Calculated properties

r2SCAN on HSE06 geometries gives the point defect C_i in monoclinic HfO2 [P21/c] (charge +3, spin 1/2, about C1 symmetry, nucleus: O with 1 C at 1.36 Å and 3 Hf at 2.19 to 2.33 Å, 1.36 Å from the atom with the most spin) (remark: this charge is never the stable one) a ¹⁷O nuclear quadrupole coupling e²Qq/h of -7.62 MHz and a net spin within the atom's Voronoi cell of 0.096 electrons.
r2SCAN on HSE06 geometries predicts that the point defect Cu_Hf in ordered Hf0.5Zr0.5O2 [Pc] (polar orthorhombic phase, Hf and Zr in alternate (001) planes, charge +1, spin 2, about C1 symmetry, nucleus: O with 1 Cu at 1.95 Å, 1 Hf at 2.13 Å and 2 Zr at 2.15 to 2.28 Å, 1.95 Å from the atom with the most spin) (remark: this charge is never the stable one; a lower, rearranged state exists) has a ¹⁷O nuclear quadrupole coupling e²Qq/h of -3.53 MHz and a net spin within the atom's Voronoi cell of 0.208 electrons.
r2SCAN on HSE06 geometries gives the B_Si–B_Si complex in quartz (SiO2) [P3221] (charge -1, spin 1/2, about C1 symmetry, nucleus: O with 1 B at 1.43 Å and 1 Si at 1.59 Å, 2.39 Å from the atom with the most spin) a ¹⁷O nuclear quadrupole coupling e²Qq/h of -6.04 MHz and a net spin within the atom's Voronoi cell of 0.071 electrons.
r2SCAN on HSE06 geometries predicts that Cl on O's site next to a vacancy of Al in alpha-Al2O3 [R-3c] (charge -1, spin 1/2, about C1 symmetry, nucleus: O with 4 Al at 1.85 to 2.08 Å, 2.31 Å from the atom with the most spin) has a ¹⁷O nuclear quadrupole coupling e²Qq/h of 3.03 MHz and a net spin within the atom's Voronoi cell of 0.119 electrons.
r2SCAN on HSE06 geometries predicts that the Fe_Ga–H_i complex in β-Ga2O3 (charge +1, spin 5/2, on the Ga site with 6 O at a mean 2.00 Å, about Cs symmetry, nucleus: O with 2 Ga at 1.84 to 1.96 Å and 1 Fe at 1.92 Å, 1.92 Å from the atom with the most spin, mean of 2 alike) has a ¹⁷O nuclear quadrupole coupling e²Qq/h of 3.75 MHz and a net spin within the atom's Voronoi cell of 0.181 electrons.
PBEsol on HSE06 geometries gives the point defect Ag_Ga in Ga1 In1 O4 Zn1 [P2/m] (Ga and Zn ordered in rows, charge -1, spin 1/2, about Cs symmetry, nucleus: O with 1 Ga at 1.82 Å, 2 Zn at 1.92 to 2.13 Å and 1 Ag at 2.22 Å, 2.22 Å from the atom with the most spin, mean of 2 alike) (remark: the sign means little, as η is near 1) a ¹⁷O nuclear quadrupole coupling e²Qq/h of 2.82 MHz.
DD-PBE0 on HSE06 geometries predicts that interstitial H next to interstitial H in rutile TiO2 [P42/mnm] (charge 0, spin 1, about C1 symmetry, nucleus: O with 3 Ti at 1.88 to 2.03 Å, 2.03 Å from the atom with the most spin) (remark: the sign means little, as η is near 1) has a ¹⁷O nuclear quadrupole coupling e²Qq/h of 1.13 MHz.
r2SCAN on HSE06 geometries gives the point defect V_Zn in wurtzite ZnO (charge +1, spin 3/2, about C3v symmetry, nucleus: O with 3 Zn at 2.00 to 2.01 Å, with the most spin, mean of 3 alike) a ¹⁷O nuclear quadrupole coupling e²Qq/h of -6.82 MHz and a net spin within the atom's Voronoi cell of 0.575 electrons.
HSE predicts that the point defect N_O in monoclinic ZrO2 [P21/c] (charge 0, spin 1/2, on the O site with 3 Zr at a mean 2.09 Å, about C1 symmetry, nucleus: O with 3 Zr at 2.05 to 2.15 Å, 2.83 Å from the atom with the most spin) (remark: this charge is never the stable one; the sign means little, as η is near 1) has a ¹⁷O nuclear quadrupole coupling e²Qq/h of -0.51 MHz and a η_Q of 0.96.